Simulation summary

Within GGA-PBEsol, the band of the O-H stretch of OH bonded to Al and Hf (one mode per cell) at the reacting site after the step Hf-O-H* + AlMe3 → Hf-O-AlMe2* + CH4 (earlier: HfCl4 binds at O-H and loses Cl as HCl, then H2O replaces the grafted group's Cl with OH, releasing HCl (three times)) on α-cristobalite SiO2(101) with 4.9 single silanols per nm² (1.6 nm² cell) (remark: not checked against measurements; the product may have lower forms; rough, from few k-points) is found to have an infrared intensity (per cell, summed over both in-plane directions) of 63 km/mol.